Computed values

Calculations on the etch step (*Ge)3GeCl + H2O(g) → (*Ge)3Ge(OH) + HCl(g) (H2O replacing Cl) on Ge(111) with a monolayer of Cl (one on each outermost Ge atom) (supercell cross-section 1.25 nm²) with transition-state theory on HSE06-D3(BJ)//r2SCAN+rVV10 with a CCSD(T) cluster correction (remark: r2SCAN+rVV10 missed its lab check on barriers) yield a log base 10 of the number of barrier crossings per second per open site from the gas at 25 °C and 1 Torr of -14.1, a log base 10 of the number of barrier crossings per second per open site from the gas at 250 °C and 1 Torr of -7.4, a log base 10 of the number of barrier crossings per second per open site from the gas at 600 °C and 1 Torr of -3.8 and a log10 of the elementary-step rate constant in s⁻¹ from the adsorbed state at T = 25 °C of -7.5.
With transition-state theory on rev-vdW-DF2//r2SCAN+rVV10, we obtain for the etch step PF3(g) → F (on 1 Si) + PF2 (on 1 Si) (PF3 breaking its P-F bond) on adsorbate-free Si(100)-p(2×2) with tilted Si–Si dimers (supercell cross-section 1.18 nm²) (remark: not checked against measurements; a higher saddle may lie on the way) a log base 10 of the number of barrier crossings per second per open site from the gas at 250 °C and 1 Torr of 4.0, a log base 10 of the number of barrier crossings per second per open site from the gas at 600 °C and 1 Torr of 3.2, a log10 of the elementary-step rate constant in s⁻¹ from the adsorbed state at T = 25 °C of 6.6, a log10 of the elementary-step rate constant in s⁻¹ from the adsorbed state at T = 250 °C of 9.4 and a log10 of the elementary-step rate constant in s⁻¹ from the adsorbed state at T = 600 °C of 10.9.
With transition-state theory on r2SCAN+rVV10, we obtain for the etch step (*O)2Si(CH3)2 + HF(g) → (*O)2SiF(CH3) + CH4(g) (HF replacing CH3) on amorphous SiO2 functionalized with Si-CH3 at 4.1 groups per nm² (attack on the 1.84 Å bond of the Si with pre-reaction bonds to O (1.64, 1.65 Å) and C (1.84, 1.85 Å), in a cell of 1.45 nm²) (remark: this method missed its lab check on barriers; may include the release of crowding strain; one patch of a glass that a learned potential made; one site of one small amorphous model) a log base 10 of the number of barrier crossings per second per open site from the gas at 25 °C and 1 Torr of -20.0, a log base 10 of the number of barrier crossings per second per open site from the gas at 250 °C and 1 Torr of -10.4, a log base 10 of the number of barrier crossings per second per open site from the gas at 600 °C and 1 Torr of -5.2, a log10 of the elementary-step rate constant in s⁻¹ from the adsorbed state at T = 25 °C of -17.2, a log10 of the elementary-step rate constant in s⁻¹ from the adsorbed state at T = 250 °C of -4.9 and a log10 of the elementary-step rate constant in s⁻¹ from the adsorbed state at T = 600 °C of 1.7.
With transition-state theory on rev-vdW-DF2//r2SCAN+rVV10, we obtain for the reaction C-H* + MoO2Cl2 → C-MoO2Cl* + HCl (ligand exchange on a hydrogen-ended surface) on diamond(111), with one H on each top C atom (periodic surface cell, 0.88 nm²) (remark: not checked against measurements) a decadic logarithm of the rate per available site in 1/s, from the gas phase over the barrier, at 1 Torr and 100 °C of -40.2, a decadic logarithm of the rate per available site in 1/s, from the gas phase over the barrier, at 1 Torr and 200 °C of -31.4, a decadic logarithm of the rate per available site in 1/s, from the gas phase over the barrier, at 1 Torr and 300 °C of -25.5, a decadic logarithm of the rate per available site in 1/s, from the gas phase over the barrier, at 1 Torr and 400 °C of -21.4, a log10 k_ads→TS (k in s⁻¹) at 100 °C of -32.6 and a log10 k_ads→TS (k in s⁻¹) at 200 °C of -23.0.